Na2SeF6 (P-31m, No. 162) was studied in r2SCAN, where its volume equals 13.3 Å³/atom. Within r2SCAN, HoZnAsO (P4/nmm) is found to have a volume of 16.9 Å³/atom.